Relaxed structures from a DFT study of these cases:
- bis(acetylacetonato)dicarbonylruthenium adsorbed on a full inhibitor layer of bis(dimethylamino)dimethylsilane (bound by SiMe2(NMe2)2 → SiC6H17N2* + ½ H2; 1.9 per nm²) on bare Ru(0001)
- the reaction Ru(acac)2(CO)2 → Ru(acac)2(CO)* + CO* (Ru(acac)2(CO)2 = bis(acetylacetonato)dicarbonylruthenium) at a full inhibitor layer of bis(dimethylamino)dimethylsilane (bound by SiMe2(NMe2)2 → SiC6H17N2* + ½ H2; 1.9 per nm²) on bare Ru(0001)
- the reaction [C6H17N2Si]* + Ru(acac)2(CO)2 → [C6H17N2Si]Ru(acac)2(CO)* + CO (Ru(acac)2(CO)2 = bis(acetylacetonato)dicarbonylruthenium) at a full inhibitor layer of bis(dimethylamino)dimethylsilane (bound by SiMe2(NMe2)2 → SiC6H17N2* + ½ H2; 1.9 per nm²) on bare Ru(0001)
- bis(acetylacetonato)dicarbonylruthenium adsorbed on a full inhibitor layer of bis(dimethylamino)dimethylsilane (bound by SiMe2(NMe2)2 → SiC6H17N2* + ½ H2; 1.9 per nm²), less one molecule per cell, on bare Ru(0001)
- the reaction Ru(acac)2(CO)2 → Ru(acac)2(CO)* + CO* (Ru(acac)2(CO)2 = bis(acetylacetonato)dicarbonylruthenium) at a full inhibitor layer of bis(dimethylamino)dimethylsilane (bound by SiMe2(NMe2)2 → SiC6H17N2* + ½ H2; 1.9 per nm²), less one molecule per cell, on bare Ru(0001)

They can include metastable forms and reference structures, such as a clean host or a free molecule. Learned potentials proposed many of the starting structures, and made any amorphous part.

A slab (C30H65N6O6Ru101Si3), relaxed in r2SCAN+rVV10 with the first 50 atoms held:
211
Lattice="13.485 0 0 -6.7425 11.6784 0 0 0 30" pbc="T T F"
Ru 0 1.557 6
Ru 2.697 1.557 6
Ru 5.394 1.557 6
Ru 8.091 1.557 6
Ru 10.788 1.557 6
Ru -1.349 3.893 6
Ru 1.348 3.893 6
Ru 4.045 3.893 6
Ru 6.742 3.893 6
Ru 9.439 3.893 6
Ru -2.697 6.229 6
Ru 0 6.229 6
Ru 2.697 6.229 6
Ru 5.394 6.229 6
Ru 8.091 6.229 6
Ru -4.046 8.564 6
Ru -1.349 8.564 6
Ru 1.348 8.564 6
Ru 4.045 8.564 6
Ru 6.742 8.564 6
Ru -5.394 10.9 6
Ru -2.697 10.9 6
Ru 0 10.9 6
Ru 2.697 10.9 6
Ru 5.394 10.9 6
Ru 1.348 0.779 8.126
Ru 4.045 0.779 8.126
Ru 6.742 0.779 8.126
Ru 9.439 0.779 8.126
Ru 12.136 0.779 8.126
Ru 0 3.114 8.126
Ru 2.697 3.114 8.126
Ru 5.394 3.114 8.126
Ru 8.091 3.114 8.126
Ru 10.788 3.114 8.126
Ru -1.349 5.45 8.126
Ru 1.348 5.45 8.126
Ru 4.045 5.45 8.126
Ru 6.742 5.45 8.126
Ru 9.439 5.45 8.126
Ru -2.697 7.786 8.126
Ru 0 7.786 8.126
Ru 2.697 7.786 8.126
Ru 5.394 7.786 8.126
Ru 8.091 7.786 8.126
Ru -4.046 10.121 8.126
Ru -1.349 10.121 8.126
Ru 1.348 10.121 8.126
Ru 4.045 10.121 8.126
Ru 6.742 10.121 8.126
Ru 2.691 1.555 10.247
Ru 5.394 1.559 10.248
Ru 8.087 1.554 10.24
Ru 2.705 6.221 10.25
Ru 8.086 6.225 10.248
Ru -1.35 8.584 10.213
Ru -5.399 10.907 10.239
Ru 2.697 10.9 10.245
Ru 5.394 10.904 10.248
Ru -0.009 1.562 10.273
Ru 10.801 1.557 10.252
Ru -1.341 3.881 10.251
Ru 1.346 3.888 10.26
Ru 4.058 3.891 10.258
Ru 6.731 3.899 10.271
Ru 9.444 3.891 10.25
Ru -2.702 6.227 10.253
Ru 0.004 6.233 10.254
Ru 5.398 6.219 10.252
Ru -4.049 8.564 10.253
Ru 1.347 8.561 10.261
Ru 4.043 8.565 10.258
Ru 6.742 8.568 10.252
Ru -2.683 10.9 10.254
Ru -0.013 10.894 10.253
Ru 4.042 0.744 12.289
Ru 6.746 0.731 12.288
Ru 1.391 0.771 12.286
Ru 9.397 0.763 12.267
Ru 2.683 3.092 12.274
Ru 8.101 3.103 12.264
Ru 10.74 3.121 12.34
Ru -1.355 5.441 12.276
Ru 1.355 5.475 12.275
Ru 9.443 5.468 12.278
Ru -2.712 7.788 12.32
Ru 0.002 7.788 12.327
Ru 2.682 7.797 12.296
Ru 5.383 7.825 12.276
Ru 8.111 7.818 12.28
Ru -4.09 10.148 12.29
Ru 1.384 10.133 12.304
Ru 4.028 10.084 12.289
Ru 6.761 10.1 12.287
Ru 12.133 0.738 12.375
Ru 0.021 3.133 12.404
Ru 5.408 3.084 12.373
Ru 4.019 5.463 12.352
Ru 6.773 5.484 12.377
Ru -1.349 10.118 12.417
C -1.407 8.651 13.982
H -2.346 7.942 14.116
H -0.513 7.895 14.134
C 10.439 3.093 14.467
C 3.871 5.563 14.501
N 5.472 3.036 14.636
H -1.304 5.102 14.559
N 6.795 5.705 14.643
H 5.711 7.553 14.627
N 12.068 0.615 14.651
H 7.546 2.592 14.733
H 3.386 2.786 14.66
N -0.142 3.314 14.716
H 7.483 7.701 14.671
H 4.103 10.571 14.707
H 0.666 0.227 14.829
H 9.942 0.415 14.763
H 6.467 1.207 14.822
H 4.315 1.29 14.824
H 9.553 2.535 14.783
H 0.444 5.343 14.785
H 8.878 5.891 14.835
H 3.817 6.605 14.835
H 10.343 4.106 14.867
H 2.957 5.088 14.867
H -3.735 10.219 14.891
H 6.374 10.485 14.862
C 6.627 7.118 15.043
H 1.442 1.971 15.12
C 6.603 2.246 15.149
C 4.264 2.344 15.122
H 8.275 4.248 15.053
C -0.41 4.722 15.077
H 1.754 10.039 15.081
C 4.107 11.591 15.113
Si 11.919 2.327 15.169
H 1.836 3.684 15.246
Si 5.36 4.76 15.168
C 6.459 11.526 15.203
C 8.064 5.287 15.261
C 1.073 2.938 15.455
H 0.575 11.193 15.72
H 2.839 0.016 15.835
H 1.638 7.678 15.833
Si -1.331 9.125 15.814
C -3.553 10.655 15.881
C 1.158 10.307 15.972
H 6.607 7.213 16.139
H 6.648 2.262 16.248
H 4.18 2.393 16.219
H -0.567 4.834 16.161
N -2.141 10.608 16.216
H 4.089 11.519 16.211
H 8.038 5.451 16.346
H 6.447 11.53 16.304
H -1.872 6.728 16.425
O 4.286 8.697 16.409
N 0.288 9.226 16.383
H 0.901 2.924 16.54
H -3.267 7.793 16.511
H -4.184 10.123 16.617
C -2.195 7.726 16.729
C 1.041 8.024 16.693
H 1.859 10.56 16.782
H 0.375 7.216 16.999
C 11.87 2.306 17.055
C 5.419 4.706 17.053
H 10.931 1.856 17.39
H -1.6 3.328 17.445
H 4.449 4.396 17.45
H -0.806 1.755 17.535
H 6.176 4.032 17.464
H 5.627 5.699 17.457
H 1.734 8.218 17.522
C 4.744 8.618 17.457
C -1.899 11.169 17.535
H 4.5 0.532 17.566
H -2.065 7.818 17.812
H -0.835 11.149 17.771
H 1.472 0.359 17.991
H 9.295 6.393 18.21
H -2.435 10.626 18.332
H 8.313 5.036 18.744
O 6.899 7.246 18.779
O 6.841 9.974 18.914
C 1.213 0.347 19.053
C 8.812 5.947 19.081
Ru 5.37 8.554 19.206
C 6.719 11.195 19.252
H 1.09 1.368 19.407
C 4.152 7.193 19.549
H 9.117 0.342 19.62
C 7.783 6.895 19.627
H -4.692 11.552 19.57
C 12.304 0.12 19.754
H 9.568 5.691 19.82
O 3.396 6.356 19.76
O 4.001 9.98 19.755
C 4.309 11.201 19.939
H 12.366 1.176 19.972
C 9.897 0.375 20.385
H 10.188 1.408 20.558
C 7.871 7.287 20.969
O 5.969 8.705 21.176
H 2.725 11.633 21.296
H 8.702 6.887 21.531
C 7.003 8.142 21.655
C 7.269 8.456 23.1
H 7.343 9.538 23.22
H 8.176 7.985 23.469
H 6.418 8.127 23.7

A slab (C30H65N6O6Ru101Si3), relaxed in r2SCAN+rVV10 with the first 50 atoms held:
211
Lattice="13.485 0 0 -6.7425 11.6784 0 0 0 30" pbc="T T F"
Ru 0 1.557 6
Ru 2.697 1.557 6
Ru 5.394 1.557 6
Ru 8.091 1.557 6
Ru 10.788 1.557 6
Ru -1.349 3.893 6
Ru 1.348 3.893 6
Ru 4.045 3.893 6
Ru 6.742 3.893 6
Ru 9.439 3.893 6
Ru -2.697 6.229 6
Ru 0 6.229 6
Ru 2.697 6.229 6
Ru 5.394 6.229 6
Ru 8.091 6.229 6
Ru -4.046 8.564 6
Ru -1.349 8.564 6
Ru 1.348 8.564 6
Ru 4.045 8.564 6
Ru 6.742 8.564 6
Ru -5.394 10.9 6
Ru -2.697 10.9 6
Ru 0 10.9 6
Ru 2.697 10.9 6
Ru 5.394 10.9 6
Ru 1.348 0.779 8.126
Ru 4.045 0.779 8.126
Ru 6.742 0.779 8.126
Ru 9.439 0.779 8.126
Ru 12.136 0.779 8.126
Ru 0 3.114 8.126
Ru 2.697 3.114 8.126
Ru 5.394 3.114 8.126
Ru 8.091 3.114 8.126
Ru 10.788 3.114 8.126
Ru -1.349 5.45 8.126
Ru 1.348 5.45 8.126
Ru 4.045 5.45 8.126
Ru 6.742 5.45 8.126
Ru 9.439 5.45 8.126
Ru -2.697 7.786 8.126
Ru 0 7.786 8.126
Ru 2.697 7.786 8.126
Ru 5.394 7.786 8.126
Ru 8.091 7.786 8.126
Ru -4.046 10.121 8.126
Ru -1.349 10.121 8.126
Ru 1.348 10.121 8.126
Ru 4.045 10.121 8.126
Ru 6.742 10.121 8.126
Ru 2.691 1.555 10.247
Ru 5.394 1.559 10.248
Ru 8.087 1.554 10.239
Ru 2.705 6.221 10.25
Ru 8.086 6.225 10.249
Ru -1.35 8.584 10.214
Ru -5.4 10.907 10.239
Ru 2.697 10.899 10.244
Ru 5.393 10.904 10.248
Ru -0.009 1.561 10.273
Ru 10.801 1.557 10.252
Ru -1.341 3.881 10.251
Ru 1.347 3.888 10.259
Ru 4.058 3.891 10.259
Ru 6.731 3.899 10.27
Ru 9.444 3.891 10.251
Ru -2.702 6.227 10.252
Ru 0.003 6.233 10.254
Ru 5.398 6.219 10.252
Ru -4.049 8.564 10.253
Ru 1.347 8.561 10.261
Ru 4.043 8.565 10.258
Ru 6.742 8.568 10.252
Ru -2.683 10.9 10.254
Ru -0.013 10.894 10.253
Ru 4.041 0.746 12.29
Ru 6.745 0.729 12.287
Ru 1.391 0.77 12.286
Ru 9.397 0.763 12.267
Ru 2.685 3.09 12.273
Ru 8.102 3.104 12.264
Ru 10.741 3.124 12.342
Ru -1.355 5.442 12.274
Ru 1.354 5.475 12.274
Ru 9.443 5.468 12.279
Ru -2.712 7.787 12.32
Ru 0.001 7.788 12.327
Ru 2.683 7.798 12.297
Ru 5.383 7.825 12.276
Ru 8.111 7.819 12.28
Ru -4.09 10.148 12.29
Ru 1.384 10.132 12.303
Ru 4.027 10.084 12.288
Ru 6.76 10.101 12.287
Ru 12.132 0.739 12.376
Ru 0.022 3.133 12.401
Ru 5.407 3.083 12.373
Ru 4.019 5.461 12.352
Ru 6.774 5.485 12.378
Ru -1.349 10.118 12.418
C -1.41 8.651 13.984
H -2.35 7.94 14.114
H -0.516 7.896 14.135
C 10.458 3.122 14.472
C 3.868 5.539 14.502
N 5.502 3.029 14.634
H -1.25 5.11 14.588
N 6.792 5.713 14.646
H 5.673 7.542 14.611
H 9.92 0.456 14.743
N 12.051 0.622 14.653
H 3.425 2.718 14.714
H 7.589 2.653 14.676
N -0.118 3.301 14.71
H 7.442 7.722 14.665
H 4.058 10.597 14.706
H 4.402 1.249 14.844
H 6.559 1.232 14.797
H 9.566 2.58 14.799
H 0.504 5.319 14.783
H 8.87 5.941 14.843
H 3.796 6.577 14.846
H 0.64 0.195 14.853
H 10.378 4.14 14.862
H 2.962 5.045 14.862
H -3.734 10.222 14.878
H 6.322 10.472 14.872
C 6.595 7.126 15.035
H 1.451 1.929 15.065
C 4.327 2.301 15.149
C 6.668 2.276 15.119
H 8.299 4.29 15.09
C -0.355 4.71 15.088
H 1.726 10.063 15.097
C 4.074 11.62 15.106
Si 11.929 2.336 15.169
H 1.87 3.631 15.22
Si 5.366 4.752 15.167
C 6.423 11.511 15.216
C 8.066 5.328 15.276
C 1.1 2.892 15.425
H 2.835 0.011 15.836
H 1.636 7.686 15.831
Si -1.342 9.109 15.821
H 0.539 11.196 15.761
C -3.565 10.646 15.876
C 1.133 10.312 15.995
H 6.565 7.227 16.129
H 4.275 2.342 16.248
H 6.744 2.297 16.216
H -0.486 4.816 16.175
N -2.16 10.584 16.235
H 4.042 11.554 16.204
H 6.399 11.515 16.317
H 8.03 5.511 16.358
H -1.87 6.703 16.411
O 4.271 8.71 16.402
N 0.274 9.217 16.396
H 0.943 2.86 16.513
H -3.271 7.76 16.504
H -4.212 10.111 16.595
C -2.199 7.697 16.722
C 1.037 8.02 16.694
H 1.836 10.56 16.805
H 0.378 7.204 16.994
C 11.886 2.321 17.056
C 5.423 4.696 17.052
H 10.953 1.865 17.396
H -1.591 3.345 17.439
H 4.454 4.381 17.447
H -0.783 1.779 17.536
H 6.183 4.026 17.464
H 5.625 5.69 17.457
H 1.729 8.213 17.525
C 4.721 8.614 17.453
H 4.474 0.493 17.603
C -1.937 11.126 17.565
H -2.07 7.782 17.805
H -0.878 11.088 17.821
H 1.463 0.305 18.033
H 9.287 6.411 18.26
H -2.497 10.58 18.343
H 8.298 5.035 18.732
O 6.869 7.232 18.789
O 6.801 9.953 18.944
C 1.159 0.333 19.083
C 8.784 5.94 19.106
Ru 5.329 8.53 19.207
C 6.666 11.177 19.265
H 1.015 1.366 19.393
C 4.112 7.161 19.526
C 7.737 6.87 19.649
C 12.238 0.1 19.739
H 8.993 0.192 19.688
O 3.36 6.318 19.726
O 3.948 9.948 19.747
H -4.765 11.568 19.654
H 12.289 1.159 19.945
H 9.522 5.668 19.858
C 4.247 11.173 19.924
C 9.83 0.338 20.374
H 10.084 1.394 20.424
C 7.796 7.239 20.998
O 5.897 8.662 21.187
H 2.758 11.676 21.358
H 8.615 6.828 21.571
C 6.917 8.086 21.68
C 7.148 8.368 23.137
H 7.156 9.447 23.296
H 8.076 7.935 23.503
H 6.311 7.968 23.714

A slab (C30H65N6O6Ru101Si3), relaxed in r2SCAN+rVV10 with the first 50 atoms held:
211
Lattice="13.485 0 0 -6.7425 11.6784 0 0 0 30" pbc="T T F"
Ru 0 1.557 6
Ru 2.697 1.557 6
Ru 5.394 1.557 6
Ru 8.091 1.557 6
Ru 10.788 1.557 6
Ru -1.349 3.893 6
Ru 1.348 3.893 6
Ru 4.045 3.893 6
Ru 6.742 3.893 6
Ru 9.439 3.893 6
Ru -2.697 6.229 6
Ru 0 6.229 6
Ru 2.697 6.229 6
Ru 5.394 6.229 6
Ru 8.091 6.229 6
Ru -4.046 8.564 6
Ru -1.349 8.564 6
Ru 1.348 8.564 6
Ru 4.045 8.564 6
Ru 6.742 8.564 6
Ru -5.394 10.9 6
Ru -2.697 10.9 6
Ru 0 10.9 6
Ru 2.697 10.9 6
Ru 5.394 10.9 6
Ru 1.348 0.779 8.126
Ru 4.045 0.779 8.126
Ru 6.742 0.779 8.126
Ru 9.439 0.779 8.126
Ru 12.136 0.779 8.126
Ru 0 3.114 8.126
Ru 2.697 3.114 8.126
Ru 5.394 3.114 8.126
Ru 8.091 3.114 8.126
Ru 10.788 3.114 8.126
Ru -1.349 5.45 8.126
Ru 1.348 5.45 8.126
Ru 4.045 5.45 8.126
Ru 6.742 5.45 8.126
Ru 9.439 5.45 8.126
Ru -2.697 7.786 8.126
Ru 0 7.786 8.126
Ru 2.697 7.786 8.126
Ru 5.394 7.786 8.126
Ru 8.091 7.786 8.126
Ru -4.046 10.121 8.126
Ru -1.349 10.121 8.126
Ru 1.348 10.121 8.126
Ru 4.045 10.121 8.126
Ru 6.742 10.121 8.126
Ru 2.69 1.556 10.245
Ru 5.398 1.559 10.231
Ru 8.084 1.561 10.235
Ru 10.797 1.565 10.243
Ru 1.345 3.887 10.247
Ru -2.696 6.242 10.247
Ru 2.702 6.227 10.236
Ru 5.394 6.219 10.243
Ru -1.355 8.559 10.24
Ru 1.349 8.552 10.249
Ru -2.702 10.905 10.25
Ru 0.013 10.914 10.228
Ru 2.703 10.895 10.234
Ru -0.017 1.559 10.276
Ru -1.343 3.886 10.254
Ru 4.058 3.896 10.252
Ru 6.735 3.902 10.253
Ru 9.445 3.897 10.251
Ru -0.009 6.23 10.269
Ru 8.089 6.236 10.268
Ru 4.04 8.549 10.262
Ru -4.052 8.553 10.267
Ru 6.755 8.573 10.255
Ru -5.399 10.913 10.25
Ru 5.399 10.922 10.28
Ru 6.743 0.763 12.247
Ru 4.062 0.802 12.268
Ru 9.424 0.791 12.277
Ru 2.705 3.079 12.266
Ru 8.094 3.122 12.253
Ru 10.769 3.189 12.324
Ru 3.998 5.422 12.316
Ru -1.342 5.483 12.281
Ru 1.342 5.481 12.273
Ru 9.439 5.476 12.296
Ru -0.015 7.744 12.295
Ru 5.42 7.785 12.296
Ru 8.116 7.797 12.339
Ru -1.294 10.149 12.276
Ru 1.368 10.116 12.278
Ru 4.064 10.082 12.284
Ru 6.691 10.1 12.343
Ru 1.362 0.819 12.358
Ru 12.07 0.806 12.392
Ru 0.027 3.123 12.392
Ru 5.406 3.062 12.351
Ru 6.739 5.469 12.359
Ru 2.646 7.827 12.365
Ru -3.994 10.076 12.386
Ru -2.736 7.799 12.471
C -5.376 10.927 13.58
C -2.464 9.289 13.997
C 2.565 9.099 14.117
H 1.81 9.98 14.109
H 9.522 1.411 14.152
H 5.026 7.239 14.253
H 3.558 9.598 14.308
H 7.745 3.123 14.383
C 10.644 3.677 14.432
C 3.665 5.077 14.417
O -1.392 9.839 14.363
H 7.167 1.451 14.602
N 5.65 2.898 14.59
H 2.956 4.266 14.614
N 6.515 5.716 14.573
H 6.739 7.824 14.612
N 11.557 0.908 14.652
N 0.027 3.129 14.673
H -2.674 4.732 14.686
H 1.109 4.943 14.748
H 3.091 11.373 14.713
C 10.102 0.735 14.829
H 4.984 0.899 14.801
H 0.388 7.038 14.761
C 5.971 7.075 14.823
O -5.3 10.635 14.795
C 7.017 2.489 14.913
H 9.666 3.429 14.85
H -0.637 5.142 14.853
H 3.267 5.973 14.905
H 8.496 6.35 14.887
Ru -4.062 8.977 14.931
H 1.066 1.29 14.966
H 3.725 2.112 15.047
H 2.056 2.737 14.951
H 5.369 10.575 14.971
Si 5.257 4.567 15.125
C 4.77 1.888 15.23
Si 11.894 2.582 15.192
C 0.195 4.509 15.161
H 0.835 11.209 15.175
C 1.106 2.328 15.285
H 8.214 4.659 15.304
C 7.786 5.652 15.33
C 5.447 11.535 15.49
H 13.237 0.042 15.683
C 0.418 7.602 15.7
H -0.423 8.296 15.683
H 9.771 1.024 15.838
O -3.195 7.327 15.784
H 5.69 7.207 15.871
Si 1.976 8.594 15.859
H 7.231 2.562 15.991
C 0.71 11.052 16.248
H 4.949 1.836 16.311
H 0.284 4.525 16.257
H 1.065 2.357 16.379
H 7.625 5.953 16.365
O -3.339 10.191 16.446
H -0.342 10.77 16.394
H 0.264 6.917 16.534
H 4.932 11.467 16.455
O 7.906 8.651 16.58
H 4.69 9.166 16.613
H 7.618 0.333 16.758
N 3.147 7.746 16.818
N 1.634 10.059 16.76
H -1.477 5.619 16.94
C 5.358 4.511 16.998
C -2.721 7.338 16.974
C 11.908 2.493 17.067
H 2.225 5.87 17.117
H 10.322 5.267 17.256
H -0.841 1.767 17.427
H 10.926 2.192 17.442
H 4.482 4.005 17.411
H 6.251 4.004 17.373
H 5.367 5.522 17.405
C 4.264 8.504 17.366
O 0.985 0.071 17.464
H -1.351 3.459 17.519
C -2.357 5.971 17.479
C -2.809 9.777 17.511
C 2.705 6.665 17.691
H 5.06 7.828 17.692
C -2.515 8.433 17.807
C 7.8 8.649 17.848
H 8.629 6.675 18.116
H 3.569 6.227 18.193
H 4.001 9.122 18.237
C 1.357 9.87 18.18
H -1.546 11.339 18.231
H 6.887 6.754 18.324
H 0.327 9.521 18.357
H -2.145 5.964 18.547
H 2.005 6.984 18.479
C 7.824 7.282 18.525
C -2.48 10.848 18.516
C -5.958 11.134 18.517
H -3.274 11.594 18.497
H 2.038 9.15 18.627
C 7.595 9.721 18.725
H 1.478 10.821 18.714
H -2.113 8.225 18.79
H -2.363 10.441 19.519
H 7.945 7.352 19.605
H 12.831 0.5 19.718
H 0.949 1.229 19.72
C 0.418 0.277 19.752
H 7.46 9.421 19.757
H -6.119 11.445 20.693

A slab (C30H65N6O6Ru101Si3), relaxed in r2SCAN+rVV10 with the first 50 atoms held:
211
Lattice="13.485 0 0 -6.7425 11.6784 0 0 0 30" pbc="T T F"
Ru 0 1.557 6
Ru 2.697 1.557 6
Ru 5.394 1.557 6
Ru 8.091 1.557 6
Ru 10.788 1.557 6
Ru -1.349 3.893 6
Ru 1.348 3.893 6
Ru 4.045 3.893 6
Ru 6.742 3.893 6
Ru 9.439 3.893 6
Ru -2.697 6.229 6
Ru 0 6.229 6
Ru 2.697 6.229 6
Ru 5.394 6.229 6
Ru 8.091 6.229 6
Ru -4.046 8.564 6
Ru -1.349 8.564 6
Ru 1.348 8.564 6
Ru 4.045 8.564 6
Ru 6.742 8.564 6
Ru -5.394 10.9 6
Ru -2.697 10.9 6
Ru 0 10.9 6
Ru 2.697 10.9 6
Ru 5.394 10.9 6
Ru 1.348 0.779 8.126
Ru 4.045 0.779 8.126
Ru 6.742 0.779 8.126
Ru 9.439 0.779 8.126
Ru 12.136 0.779 8.126
Ru 0 3.114 8.126
Ru 2.697 3.114 8.126
Ru 5.394 3.114 8.126
Ru 8.091 3.114 8.126
Ru 10.788 3.114 8.126
Ru -1.349 5.45 8.126
Ru 1.348 5.45 8.126
Ru 4.045 5.45 8.126
Ru 6.742 5.45 8.126
Ru 9.439 5.45 8.126
Ru -2.697 7.786 8.126
Ru 0 7.786 8.126
Ru 2.697 7.786 8.126
Ru 5.394 7.786 8.126
Ru 8.091 7.786 8.126
Ru -4.046 10.121 8.126
Ru -1.349 10.121 8.126
Ru 1.348 10.121 8.126
Ru 4.045 10.121 8.126
Ru 6.742 10.121 8.126
Ru 2.692 1.552 10.245
Ru 5.397 1.558 10.232
Ru 8.083 1.558 10.234
Ru 10.798 1.565 10.243
Ru 1.345 3.887 10.246
Ru 2.702 6.227 10.239
Ru 5.394 6.218 10.243
Ru -1.352 8.559 10.248
Ru 1.35 8.551 10.247
Ru -5.397 10.912 10.248
Ru -2.701 10.903 10.248
Ru 0.011 10.907 10.231
Ru 2.701 10.895 10.235
Ru -0.016 1.556 10.276
Ru -1.343 3.884 10.252
Ru 4.059 3.897 10.252
Ru 6.735 3.902 10.253
Ru 9.446 3.896 10.252
Ru -2.697 6.244 10.264
Ru -0.002 6.227 10.265
Ru 8.086 6.236 10.266
Ru 4.04 8.549 10.261
Ru -4.054 8.561 10.264
Ru 6.756 8.574 10.253
Ru 5.4 10.921 10.279
Ru 6.746 0.763 12.247
Ru 4.059 0.806 12.266
Ru 9.425 0.791 12.275
Ru 2.709 3.078 12.265
Ru 8.092 3.12 12.252
Ru 10.772 3.187 12.322
Ru 4.001 5.422 12.321
Ru -1.337 5.478 12.279
Ru 1.343 5.481 12.274
Ru 9.434 5.471 12.292
Ru -0.013 7.742 12.295
Ru 5.421 7.786 12.295
Ru 8.125 7.804 12.337
Ru -1.299 10.137 12.288
Ru 1.365 10.114 12.282
Ru 4.063 10.083 12.285
Ru 6.691 10.097 12.343
Ru 1.362 0.82 12.356
Ru 12.069 0.805 12.395
Ru 0.031 3.115 12.39
Ru 5.407 3.063 12.352
Ru 6.741 5.471 12.357
Ru -2.721 7.769 12.385
Ru 2.649 7.83 12.369
Ru -3.988 10.069 12.419
C -5.397 10.927 13.585
H 9.525 1.452 14.138
C 2.588 9.132 14.107
C -2.585 9.633 14.08
H 1.827 10.011 14.101
H 5.034 7.24 14.259
H 3.583 9.639 14.287
H 7.763 3.143 14.359
C 10.665 3.7 14.427
C 3.684 5.077 14.426
O -1.478 10.095 14.412
H 7.191 1.465 14.586
N 5.671 2.91 14.592
H 2.989 4.254 14.625
N 6.536 5.73 14.57
H 6.746 7.84 14.591
N 11.546 0.922 14.66
N 0.039 3.121 14.67
H -2.637 4.755 14.672
H 1.152 4.909 14.729
H 3.065 11.411 14.709
C 10.087 0.77 14.824
H 4.991 0.918 14.801
H -0.593 5.144 14.811
C 5.987 7.087 14.819
O -5.357 10.68 14.814
C 7.042 2.504 14.896
H 2.064 2.685 14.912
H 9.685 3.471 14.852
H 3.274 5.967 14.915
H 8.521 6.366 14.875
H 0.538 6.892 14.907
H 1.038 1.268 15.008
Ru -4.088 9.067 14.995
H 5.338 10.587 14.993
H 3.754 2.141 15.111
C 0.225 4.503 15.141
Si 5.281 4.579 15.127
C 4.802 1.901 15.249
Si 11.902 2.594 15.192
H 0.813 11.224 15.188
C 1.112 2.314 15.285
H 8.237 4.677 15.3
C 7.81 5.671 15.323
H -0.336 8.372 15.277
C 5.411 11.547 15.511
C 0.431 7.685 15.647
H 13.199 0.047 15.722
H 9.752 1.067 15.829
O -3.144 7.417 15.759
H 5.721 7.224 15.869
Si 1.998 8.642 15.851
H 7.27 2.58 15.971
H 0.303 4.539 16.237
H 5.021 1.835 16.322
C 0.725 11.089 16.268
H 1.096 2.386 16.379
H 7.653 5.976 16.358
O -3.399 10.26 16.544
H -0.32 10.811 16.459
H 4.879 11.485 16.467
H 0.066 7.272 16.589
O 7.922 8.63 16.593
H 4.723 9.145 16.653
H 7.653 0.378 16.755
H -1.464 5.655 16.802
N 3.14 7.76 16.811
N 1.663 10.1 16.765
C -2.663 7.402 16.945
C 5.399 4.513 17
C 11.921 2.516 17.068
H 2.002 6.015 17.113
H 10.361 5.342 17.255
H -0.838 1.781 17.428
H 4.536 3.988 17.417
H 6.303 4.015 17.361
H 5.399 5.519 17.421
C -2.286 6.025 17.414
C 4.278 8.466 17.381
O 0.939 0.063 17.497
H 10.937 2.233 17.453
H -1.319 3.482 17.511
C -2.814 9.821 17.57
C 2.66 6.684 17.667
H 5.056 7.757 17.682
C -2.47 8.477 17.808
C 7.829 8.629 17.867
H 3.503 6.092 18.026
H 8.684 6.669 18.128
C 1.424 9.924 18.192
H 6.94 6.719 18.322
H 4.034 9.056 18.276
H 0.395 9.587 18.399
H -1.475 11.26 18.406
H 3.55 0 18.53
H -1.991 6.005 18.462
C 7.865 7.261 18.534
H 2.114 7.038 18.555
H 2.108 9.202 18.627
C -2.475 10.862 18.603
C -5.935 11.115 18.553
C 7.633 9.697 18.745
H 1.568 10.878 18.715
H -2.039 8.25 18.774
H 0.419 1.278 19.601
H 7.976 7.324 19.616
H -2.478 10.441 19.608
C 0.56 0.225 19.839
H 7.528 9.396 19.782
H 6.43 11.526 20.376
H 1.416 0.124 20.513
